Simulation summary

OH-terminated m-HfO2(001) (7.6 bridging OH nm⁻²), F atom (bonded to Si; F-Si 1.64 Å) of intact adsorbed SiF4, at a coverage of 0.95/nm² by PBEsol ΔSCF on r2SCAN+rVV10 geometries (remark: not checked against measurements) → F 1s core-electron binding energy shift (ΔCEBE) relative to F bound to Si in an isolated SiF4 molecule -3.91 eV